YbH3 (Fm-3m): theory against experiment

### Density
| source | value | notes |
|---|---|---|
| r2SCAN | 9.04 g/cm³ | calculated |
| lab | 8.33 g/cm³ | fcc |